First-principles data

InGaP2(100) [zincblende (110)] covered by InGaO3(11-20)
functional: r2SCAN+rVV10 with HSE06 band edges
valence band lineup (InGaO3 measured from InGaP2): -2.59 eV
conduction band lineup (InGaO3 measured from InGaP2): -1.07 eV